Li1 Rb1 S1 in No. 62 was studied in r2SCAN meta-GGA, where its formation energy equals -1.37 eV per atom.
Ag1 S8 Ta4 in No. 6 was studied in r2SCAN+rVV10, where its formation energy equals -1.12 eV per atom.
Within r2SCAN meta-GGA, Cl1 Pb2 Te2 Tl1 in No. 139 is found to have a formation energy of -0.70 eV per atom.
Ca1 O3 Ti1 in No. 148 was studied in DFT (PBEsol), where its formation energy equals -3.20 eV per atom. As measured, Ca1 O3 Ti1 (Pnma) has a formation enthalpy of -1658.5 kJ/mol, or -3.4379 eV/atom (298 K).
Within r2SCAN+rVV10, Hg3 Tl4 in No. 220 is found to have a formation energy of 0.00 eV per atom.
Within r2SCAN+rVV10, H6 Mg2 Ru1 in No. 148 is found to have a formation energy of -0.41 eV per atom.
Within r2SCAN+rVV10, F1 Tl1 in No. 216 is found to have a formation energy of -1.72 eV per atom. In the lab, F1 Tl1 (α) shows a formation enthalpy of -77.8 kcal/mol (298 K).
Rb4Na2Zn2O5 in C2/m was studied in r2SCAN+rVV10, where its formation energy equals -1.45 eV per atom.